Computed values

When Cu₄AgPt₂ [R3m, rhombohedral] is calculated with BEEF-vdW (remark: doubtful: it includes the strain energy of another functional's geometry), the formation energy per atom is -0.03 eV atom⁻¹.
When RhRuZrMg [P4̄2m, tetragonal] is calculated with MS-PBEl (remark: doubtful: it includes the strain energy of another functional's geometry), the formation energy per atom is -0.56 eV atom⁻¹.